Computed values

According to PET-OMat-S (machine-learned potential), intermetallic HfTiMnPt (P4mm, #99) has a formation energy of -0.64 eV atom⁻¹.
According to HSE06, the sodium gallium telluride NaGaTe₂ (I4/mcm, #140) has a formation energy of -0.70 eV atom⁻¹.
At the optB86b-vdW level, intermetallic La₂Au₃Ga (Pmm2, #25) (remark: doubtful: it includes the strain energy of another functional's geometry) shows a formation energy of -0.84 eV atom⁻¹.
According to PBEsol, Ga₂NP (Pmc2₁, #26) has a formation energy of -0.35 eV atom⁻¹.
At the LDA level, the calcium zirconium oxide CaZrO₃ (R3c, #161) shows a formation energy of -3.68 eV atom⁻¹. When CaZrO3 (Pnma) is measured, the formation enthalpy is -1765.2 kJ/mol (298 K).
At the TM level, intermetallic MgPt₂Ga (P4/mmm, #123) shows a formation energy of -0.75 eV atom⁻¹.
According to PET-OMat-S (machine-learned potential), In3GaAlP5 (Cm) has a formation energy of -0.34 eV atom⁻¹.
According to PBEsol, inverse spinel Mg₂SnO₄ (Imma, #74) has a formation energy of -2.38 eV atom⁻¹.
At the rVV10 level, ErHBr2 (P63/mmc) shows a formation energy of -1.58 eV atom⁻¹.
At the r²SCAN level, NbOCl₂Br (C2/m, #12) (remark: doubtful: it includes the strain energy of another functional's geometry) shows a formation energy of -1.84 eV atom⁻¹.
At the r2SCAN+D3(BJ) level, In2Se2BrI (Cm) shows a formation energy of -0.84 eV atom⁻¹.
At the PBEsol level, BeZn₃TeS₃ (R3m, #160) shows a formation energy of -0.70 eV atom⁻¹.